DFT results

* B31 rhodium germanide: r2SCAN N(E) within ~0.2 eV of EF 0.447 states/eV per atom
* orthorhombic molybdenum diphosphide (Cmc2_1), +3% [100]/[010] shear strain: PBEsol N(E) within ~0.2 eV of EF 0.166 states/eV per atom, strain energy Es 5.188 meV atom⁻¹, shear stress τ 3.845 GPa
* hexagonal LiPt2Sn (P6_3/mmc): PBE (remark: doubtful) N(E) within ~0.2 eV of EF 0.400 states/eV per atom
* hexagonal zirconium disulfide (P6_3/mmc): PBE+D3(BJ) (remark: doubtful) N(E) within ~0.2 eV of EF 0.167 states/eV per atom
* tetragonal Mg2Cu5 (I4/mmm): PBE N(E) within ~0.2 eV of EF 0.323 states/eV per atom
* rhombohedral ordered Ge0.5Si0.5Sb (R3m): SCAN (remark: doubtful) N(E) within ~0.2 eV of EF 0.061 states/eV per atom
* rhombohedral NbTaCSi (R3m), keeping the HfTaCSi lattice: PBEsol N(E) within ~0.2 eV of EF 0.674 states/eV per atom, Fermi velocity averaged over the Fermi surface 4.993 10⁵ m/s
* anti-CdI2-type tantalum hemicarbide: PBEsol N(E) within ~0.2 eV of EF 0.239 states/eV per atom
* hexagonal HfWN2 (P-6m2), +1.5% uniaxial strain parallel to [1-100]: PBEsol N(E) within ~0.2 eV of EF 0.341 states/eV per atom, strain energy Es 1.662 meV atom⁻¹, uniaxial tensile stress (negative in compression) 3.816 GPa
* tetragonal K2HfMoO6 (P4/mmm): PBE N(E) within ~0.2 eV of EF 0.111 states/eV per atom
* cubic CuAl (Pm-3m): AM05 N(E) within ~0.2 eV of EF 0.322 states/eV per atom, Fermi velocity averaged over the Fermi surface 8.848 10⁵ m/s
* monoclinic ZrNi3GeSi3 (Pm): revPBE N(E) within ~0.2 eV of EF 0.383 states/eV per atom
* hexagonal iron monoantimonide (P6_3/mmc): r2SCAN N(E) within ~0.2 eV of EF 1.256 states/eV per atom, Fermi velocity averaged over the Fermi surface 2.487 10⁵ m/s, spin polarization near the Fermi level -63.77 %, highest spin magnetic moment among all atomic sites 2.514 Bohr magnetons
* rhombohedral ordered Sn0.5Ge0.125Si0.375 (R3m), +1% biaxial strain in (0001), no Poisson relaxation: PBE N(E) within ~0.2 eV of EF 0.139 states/eV per atom
* tetragonal ordered CdSe0.2Te0.8 (I4/mmm), at 4 GPa: revTPSS N(E) within ~0.2 eV of EF 0.376 states/eV per atom
* orthorhombic CoPt2NiAl4 (Amm2), +3% isotropic strain within the (001) plane: r2SCAN N(E) within ~0.2 eV of EF 0.510 states/eV per atom, strain energy Es 21.09 meV atom⁻¹, average in-plane stress (tensile positive) 8.218 GPa
* monoclinic MoReTe4 (Cm): r²SCAN+rVV10 N(E) within ~0.2 eV of EF 0.387 states/eV per atom
* orthorhombic FePd2Pt (Pmmm): LAK N(E) within ~0.2 eV of EF 0.656 states/eV per atom, Fermi velocity averaged over the Fermi surface 4.258 10⁵ m/s, spin polarization near the Fermi level -56.23 %, highest spin magnetic moment among all atomic sites 3.425 Bohr magnetons
* L1₀-ordered AuAg, +1.5% uniaxial strain parallel to [100]: PBE N(E) within ~0.2 eV of EF 0.290 states/eV per atom, Fermi velocity averaged over the Fermi surface 12.29 10⁵ m/s, strain energy Es 0.668 meV atom⁻¹, uniaxial tensile stress (negative in compression) 0.797 GPa
* rhombohedral PtNiTe2 (R3m), +2.25% biaxial strain in (0001), no Poisson relaxation: r²SCAN+rVV10 N(E) within ~0.2 eV of EF 0.505 states/eV per atom, Fermi velocity averaged over the Fermi surface 6.966 10⁵ m/s
* trigonal HfSi3C2Ge2 (P3m1), at 8 GPa: LDA N(E) within ~0.2 eV of EF 0.260 states/eV per atom
* rhombohedral Ga2NP (R-3m): PBEsol N(E) within ~0.2 eV of EF 0.273 states/eV per atom, Fermi velocity averaged over the Fermi surface 8.839 10⁵ m/s
* AgY (Pm-3m): PBEsol N(E) within ~0.2 eV of EF 0.650 states/eV per atom, Fermi velocity averaged over the Fermi surface 5.443 10⁵ m/s
* monoclinic TiIrPd2Si4 (Pm), +2% biaxial strain in (001), no Poisson relaxation: LDA N(E) within ~0.2 eV of EF 0.309 states/eV per atom
* RbTlTe2 (P63/mmc): r²SCAN+SOC (remark: doubtful) N(E) within ~0.2 eV of EF 0.179 states/eV per atom
* HfRuN2 (P-6m2): rVV10 N(E) within ~0.2 eV of EF 0.711 states/eV per atom
* rhombohedral Nb3W3PtAl (R3): SCAN N(E) within ~0.2 eV of EF 1.115 states/eV per atom
* orthorhombic AlB3P4 (Imm2): r2SCAN (remark: doubtful) N(E) within ~0.2 eV of EF 0.035 states/eV per atom
* cubic KBi2 (Fd-3m), +3.6% isotropic strain within the (001) plane: PBE+D3(BJ) (remark: doubtful) N(E) within ~0.2 eV of EF 0.590 states/eV per atom
* hexagonal MoReS4 (P-6m2), at 1.5 GPa: PBEsol N(E) within ~0.2 eV of EF 0.519 states/eV per atom
* Sr2NbTiO6 (P4/mmm), +1.5% biaxial strain in the (100) plane: LDA N(E) within ~0.2 eV of EF 0.189 states/eV per atom, strain energy Es 6.890 meV atom⁻¹, average in-plane stress (tensile positive) 6.154 GPa
* L21 Ru2FeSi: PBE N(E) within ~0.2 eV of EF 0.659 states/eV per atom, Fermi velocity averaged over the Fermi surface 3.284 10⁵ m/s, spin polarization near the Fermi level 52.49 %, highest spin magnetic moment among all atomic sites 2.941 Bohr magnetons [experimental value: ordered moment 3.7 μB (Heusler, L21/B2, for Fe, 4.2 K)]